orthorhombic Fe5Co (space group Cmmm, no. 65), (010) surface plane, 17.9 Å slab | PBEsol | total magnetic moment per atom 2.32 μB per atom
GaAl3As2SbP (space group Pm) | SevenNet-0 (machine-learned potential) | incompressibility 65 GPa
Na6ZnSe4 (space group P63mc), Cl substituting for Se (7-fold site), 1 in 16 | PBE (remark: doubtful: it includes the strain energy of another functional's geometry) | substitutional energy 0.17 eV
triclinic Zr2Ta5C7 (space group P-1, no. 2), neutral V_C center (site 1 of 4), 28-atom supercell, referenced to the pure elements | PBE (remark: doubtful: it includes the strain energy of another functional's geometry) | formation energy 0.77 eV
Ge2N2O (space group Cmc21) | PBE+D3(BJ) (remark: doubtful: it includes the strain energy of another functional's geometry) | E_form -0.55 eV/atom
orthorhombic Ti2SiGe (space group Cmmm, no. 65), Nb_Ti center, 12.5% Nb doping | PBEsol | lattice parameter along the a axis 3.624 Å | unit cell dimension b 4.403 Å | unit-cell parameter c 7.529 Å | ⟨d⟩ from the doped site to its 12 NNs 2.809 Å | volume change per atom 1.119 %
SnPtS4 (space group C2/m) | PBE (remark: doubtful: it includes the strain energy of another functional's geometry) | E_form -0.37 eV/atom
monoclinic Ge2Sc2Se2Te3 (space group Cm, no. 8), (010) surface plane, 8.5 Å slab | PBE (remark: doubtful: it includes the strain energy of another functional's geometry) | γ_surf 0.20 J m⁻²
Ni2Ge (space group Pnma) | PET-OMat-S (machine-learned potential) | E_form -0.30 eV/atom; vs observed: formation enthalpy -110.1 kJ/mol
cubic Cu3AgBr4 (space group P-43m, no. 215) | PET-MAD-S 1.6+D3(BJ) (machine-learned potential) | E_form -0.44 eV/atom
trigonal SnGe4C (space group P3m1, no. 156) | PBE+rVV10L | calculated band-gap energy 0.00 eV
monoclinic YAl5N6 (space group C2/m, no. 12) | PBE | mean Al–neighbor distance (6 nearest neighbors) 2.097 Å
rhombohedral NaLiTa2O6 (space group R3, no. 146), neutral Li_Na center, 40-atom supercell | r2SCAN | calculated maximum gap around the Fermi energy 3.813 eV | calculated gap between the highest occupied and lowest unoccupied levels 3.813 eV
tetragonal Li2MgBi (space group P4/mmm, no. 123), In_Bi center, substitution level 1/8 | PBE (remark: doubtful) | substitutional energy 0.89 eV
rhombohedral Cs2LiGaCl6 (space group R-3m, no. 166) | PBE | atomic volume 28.1 Å³/atom
trigonal SnNbS4 (space group P3m1, no. 156), In_Nb center, substitution level 1/4 | r2SCAN | DOS within ~0.4 eV of E_F 0.232 states/eV per atom
Sc2Co (space group I4/mcm), (101) surface, 4.2 Å film | PBE | work function 3.21 eV
hexagonal AgMg3 (space group P63/mmc, no. 194) | PBE (remark: doubtful: it includes the strain energy of another functional's geometry) | E_form -0.13 eV/atom
hcp Ag, (0001) surface plane, 16.4 Å slab | PBE+D3(BJ) (remark: doubtful: it includes the strain energy of another functional's geometry) | γ_surf 1.38 J m⁻²; vs observed: Ag (Fm-3m): mean surface energy 1.14 J/m² (crystal-vapour)
monoclinic NiCu (space group C2/m, no. 12), (100) surface plane, 6.2 Å slab | PBEsol | γ_surf 2.33 J m⁻²
monoclinic Y2ScGaN4 (space group Cm, no. 8), (010) surface plane, 8.1 Å slab | MACE-MPA-0 (machine-learned potential) | γ_surf 1.87 J m⁻²
BC8 C, Ga_C center, substitution level 1/32 | PBEsol | calculated maximum gap around the Fermi energy 1.361 eV | calculated gap between the highest occupied and lowest unoccupied levels 0.000 eV; vs observed: undoped C (phase not stated): band gap 5.5 eV (293 K, insulating carbon)
TaSi4C5 (space group P3m1), Sb substituting for Si (site 1 of 4), 1 in 16 | GFN1-xTB (tight binding) (remark: doubtful: the average over energy may be far from the value at the Fermi level itself, and can even change the other way) | DOS within ~0.4 eV of E_F 0.214 states/eV per atom
orthorhombic Ga2NP (space group Pmn21, no. 31), (100) surface plane, 5.2 Å slab | PBEsol | γ_surf 0.83 J m⁻²
monoclinic Sn4S5Se3 (space group Cm, no. 8), 2D sheet, 2-layer slab | optB88-vdW (remark: doubtful) | E_vac − E_CBM 5.54 eV
orthorhombic CoNi3Si8 (space group Pmmm, no. 47), neutral Co_i center, 24-atom supercell | PBE | DOS within ~0.4 eV of E_F 0.213 states/eV per atom
cubic Cd4S3O (space group P-43m, no. 215) | PBEsol (remark: doubtful: the gap is so narrow that the bands may be inverted) | m_h* (harmonic average over directions) 0.151 m0
wilkmanite (Ni3Se4) (space group C2/m, no. 12) | PBEsol | DOS within ~0.4 eV of E_F 0.594 states/eV per atom
orthorhombic LiFe2ZnAs2 (space group Pmma, no. 51) | PET-OMat-S (machine-learned potential) | lowest ω_opt(Γ) (< 0 if imaginary) 98.04 cm⁻¹
wurtzite SiGe, C_Ge center, substitution level 1/24 | MACE-MPA-0 (machine-learned potential) | substitutional energy 1.71 eV
monoclinic MoGeSi (space group P21/m, no. 11), (010) surface plane, 5.1 Å slab | PET-OMat-S (machine-learned potential) | γ_surf 1.85 J m⁻²
Sn2GeSi (space group Pmm2), under +0.5% of biaxial strain in the (001) plane ({001} on the underlying tetragonal axes) | optB88-vdW | DOS within ~0.4 eV of E_F 0.116 states/eV per atom